Simulation summary

Task: estimate the GGA-PBEsol result for the (001) surface of Ru3Ga4 (C2/m) (4.8 Å film).
Answer: average nearest-neighbor distance 2.487 Å, film thickness t from the outermost nuclear positions 3.170 Å and min. internuclear distance 2.485 Å

Q: What does GGA-PBE give for the (110) surface of Ni2AlSb (Pmm2) (4.8 Å film)?
A: The average nearest-neighbor distance is 2.461 Å, the film thickness t from the outermost nuclear positions is 3.165 Å and the min. internuclear distance is 2.371 Å.

Task: estimate the r²SCAN result for the MgZnO<sub>2</sub>(11-20) surface (R3m) (4.9 Å film).
Answer: average nearest-neighbor distance 1.887 Å, film thickness t from the outermost nuclear positions 3.219 Å and min. internuclear distance 1.847 Å

Q: What does GGA-PBEsol give for the (010) surface of TiPdSi2 (Pmc21) (9.5 Å film)?
A: The average nearest-neighbor distance is 2.415 Å, the film thickness t from the outermost nuclear positions is 8.812 Å and the min. internuclear distance is 2.346 Å.

Q: What does GGA-PBEsol give for the (100) surface of SiO2 (Pna21) (10.2 Å film)?
A: The average nearest-neighbor distance is 1.582 Å, the film thickness t from the outermost nuclear positions is 9.008 Å and the min. internuclear distance is 1.528 Å.

Task: estimate the GGA-PBEsol result for the Na<sub>5</sub>Cl<sub>3</sub>Br<sub>2</sub>(001) surface (C2/m) (12.8 Å film).
Answer: average nearest-neighbor distance 2.764 Å, film thickness t from the outermost nuclear positions 11.81 Å and min. internuclear distance 2.661 Å

Task: estimate the GGA-PBE result for the W<sub>2</sub>MoSi<sub>6</sub>(010) surface (Fmmm) (3.9 Å film).
Answer: average nearest-neighbor distance 2.516 Å, film thickness t from the outermost nuclear positions 2.484 Å and min. internuclear distance 2.467 Å

Task: estimate the GGA-PBE result for the Ti<sub>2</sub>GaAl(110) surface (Pmmm) (4.6 Å film).
Answer: average nearest-neighbor distance 2.748 Å, film thickness t from the outermost nuclear positions 2.477 Å and min. internuclear distance 2.691 Å

Task: estimate the DFT-LDA result for the Al<sub>5</sub>InSb<sub>6</sub>(10-10) surface (P31m) (13.1 Å film).
Answer: average nearest-neighbor distance 2.648 Å, film thickness t from the outermost nuclear positions 11.68 Å and min. internuclear distance 2.606 Å

Q: What does GGA-PBE give for the m-zirconium oxide(001) surface (8.0 Å film)?
A: The average nearest-neighbor distance is 2.007 Å, the film thickness t from the outermost nuclear positions is 7.310 Å and the min. internuclear distance is 1.980 Å.

Q: What does PBE+D3(BJ) give for a sheet of ZrTiN2Cl2 (P2/m) (1 layer)?
A: The average nearest-neighbor distance is 2.231 Å, the out-of-plane distance between the outermost atoms is 6.147 Å, the lattice parameter a is 3.489 Å and the lattice parameter b is 6.023 Å.

Q: What does GGA-PBE give for the FeNiZnSn(110) surface (P4mm) (4.3 Å film)?
A: The average nearest-neighbor distance is 2.484 Å, the film thickness t from the outermost nuclear positions is 3.247 Å and the min. internuclear distance is 2.440 Å.

Task: estimate the GGA-PBEsol result for the C49 zirconium disilicide(001) surface (9.1 Å film).
Answer: average nearest-neighbor distance 2.528 Å, film thickness t from the outermost nuclear positions 7.560 Å and min. internuclear distance 2.370 Å

Q: What does GGA-PBE give for the SrCd<sub>2</sub>P<sub>2</sub>(0001) surface (P-3m1) (22.0 Å film)?
A: The average nearest-neighbor distance is 2.737 Å, the film thickness t from the outermost nuclear positions is 19.67 Å and the min. internuclear distance is 2.591 Å.

Q: What does rev-vdW-DF2 give for a 2D sheet of WMoSe<sub>4</sub> (Pmmn) (1 layer)?
A: The average nearest-neighbor distance is 2.538 Å, the out-of-plane distance between the outermost atoms is 3.356 Å, the lattice parameter a is 3.300 Å and the lattice parameter b is 5.716 Å.

Task: estimate the DFT-LDA result for the rock-salt strontia(110) surface (Fm-3m) (7.2 Å film).
Answer: average nearest-neighbor distance 2.354 Å, film thickness t from the outermost nuclear positions 5.250 Å and min. internuclear distance 2.346 Å